DFT results

| Crystal | System | Theory | Remark | Segregation energy from the film's middle (negative if favorable) [eV per Sc] |
|---|---|---|---|---|
| a free-standing (110) film of 6 cation layers cut from rutile (P42/mnm) GeO2 | 2×1 cell, bare, doped with 2 Sc for Ge and 1 O vacancy per 36 Å² cell, dopants in the outermost cation layer | PBEsol on r²SCAN+rVV10 geometries | the same calculation in r2SCAN+rVV10 missed its lab check | -1.232 |
| unsupported 6-cation-layer (001) slab cleaved from ferroelectric o-Hf0.5Zr0.5O2 (Pca21) | c polar axis, Hf and Zr ordered in alternate planes, 1×2 lateral cell, 2 pairs of OH⁻ (positive face) and H⁺ (negative face), 2 Sc at Hf sites plus 1 O vacancy per 53 Å² cell, dopants in the surface cation layer of the positive face | r²SCAN+rVV10 | this method missed its lab check; includes a lasting rearrangement of the host; includes a rearrangement of a face with the dopants in the middle | -0.138 |